Calculated properties

DFT-PBEsol gives a two-dimensional structure of NbWS₄ a density of states within about 0.2 eV of the Fermi level of 0.450 states/eV per atom and a mean in-plane Young's modulus of the sheet of 119.5 N/m.